DFT results

formula & symmetry & system & theory & remark & result \\
\hline
ordered Hf$_{0.5}$Ti$_{0.5}$Te$_{0.5}$SSe$_{0.5}$ & P1 & - & rev-vdW-DF2 & - & density 5.796 g/cm³; mean distance to the nearest neighbour 2.524 Å; lattice constant a 7.188 Å; lattice constant b 7.189 Å; lattice constant c 7.292 Å; mean distance from S to its 3 nearest neighbours 2.485 Å \\
monoclinic Ba$_{2}$Si$_{3}$O$_{8}$(100) surface & P2$_{1}$/c & 12.4 Å film & r2SCAN+D4 & - & electron affinity 1.02 eV \\
hexagonal InY$_{3}$N$_{2}$ & P6$_{3}$/mmc & Gd substitutional on Y (6-fold site), 1 in 18 & HSE06 & - & substitution energy 0.40 eV \\
triclinic Y$_{6}$Si$_{2}$SbTe$_{3}$ & P$\bar{1}$ & In substitutional on Si, 1 in 6 & HSE06 & - & density of states within about 0.4 eV of the Fermi level 0.204 states/eV per atom \\
tetragonal Co$_{2}$Cr$_{2}$V$_{3}$Ta & I4mm & - & r2SCAN & doubtful & net moment 0.28 μB/atom \\
Cs3MnCl5 & I4/mcm & neutral Cl interstitial, 36-atom cell & HSE06 & - & theoretical gap between filled and empty levels 2.186 eV; net spin moment of the cell 19 μB; largest spin moment on one atom 4.444 μB \\
monoclinic PtHf$_{4}$S$_{10}$ & C2/m & nanosheet, 1 layer & r2SCAN+rVV10 & - & ionization energy 6.58 eV \\
tetragonal CuIrTi$_{4}$(110) surface & P4/mmm & 6.4 Å film & PBEsol & - & surface energy 2.27 J/m2 \\